Calculations on olivine-type Mg2SiS4 (start: r²SCAN) with G0W0@r2SCAN yield a lowest direct Eg^QP (G0W0 from r2SCAN) of 4.93 eV and a ΔEg (direct minus fundamental, G0W0 from r²SCAN) of 0.00 eV.
Calculations on Ca6Ga2As2Se5 [R-3m, No. 166] (start: r²SCAN) with G0W0@r2SCAN yield a lowest direct Eg^QP (G0W0 from r2SCAN) of 1.37 eV and a ΔEg (direct minus fundamental, G0W0 from r²SCAN) of 0.05 eV.
Calculations on Y2VO4(AsO4) [I-4m2, No. 119] with G0W0@r2SCAN yield a lowest direct Eg^QP (G0W0 from r2SCAN) of 6.01 eV and a ΔEg (direct minus fundamental, G0W0 from r²SCAN) of 0.00 eV.
Calculations on Cd2Zn2PSeSBr [P2221, No. 17] (start: r²SCAN) with G0W0@r2SCAN yield a lowest direct Eg^QP (G0W0 from r2SCAN) of 2.28 eV and a ΔEg (direct minus fundamental, G0W0 from r²SCAN) of 0.00 eV.
With G0W0@r2SCAN, we obtain for LuWO4Cl [P4/nmm, No. 129] a lowest direct Eg^QP (G0W0 from r2SCAN) of 7.00 eV and a ΔEg (direct minus fundamental, G0W0 from r²SCAN) of 0.00 eV.
Calculations on Cs2SiP2 [Ibam, No. 72] (start: r²SCAN) with G0W0@r2SCAN yield a lowest direct Eg^QP (G0W0 from r2SCAN) of 2.96 eV and a ΔEg (direct minus fundamental, G0W0 from r²SCAN) of 0.38 eV.
With G0W0@r2SCAN, we obtain for Mg4Se3S [P-43m] (start: r²SCAN) a lowest direct Eg^QP (G0W0 from r2SCAN) of 4.77 eV and a ΔEg (direct minus fundamental, G0W0 from r²SCAN) of 0.00 eV.
With G0W0@r2SCAN, we obtain for CaBe2N2 [P4/mbm, No. 127] (start: r²SCAN) a lowest direct Eg^QP (G0W0 from r2SCAN) of 3.18 eV and a ΔEg (direct minus fundamental, G0W0 from r²SCAN) of 0.05 eV.